Computed values

At the HSE level, CsSbTe2 (R3m) (applied [0001]–[11-20] shear of +2.4%) shows a calculated minimum direct band gap of 1.661 eV, a ΔE vs. the undeformed cell of 1.059 meV/atom and a shear component of the stress tensor of 0.371 GPa.